Computed values

With LDA, we obtain for GaAl3P4 [P3m1] a V/N of 20 Å³/atom.
Calculations on Li4CuNBrCl [#44] ((010) in-plane biaxial strain of +0.5%) with GW (G0W0@r²SCAN) yield a computed E_g^dir of 2.176 eV.
With PBEsol+D3(BJ), we obtain for AuPS2 [#8] (uniaxial strain ∥ [001]: +1.6%) a ΔE vs. the undeformed cell of 0.714 meV per atom and a uniaxial stress σ (positive in tension) of 0.749 GPa.
With r2SCAN, we obtain for the barium copper oxide Ba2CuO3 [#71] (uniaxial strain ∥ [001]: +1%) a minimum optical phonon frequency ω_min at the Γ point (imaginary modes negative) of 88.33 cm^-1.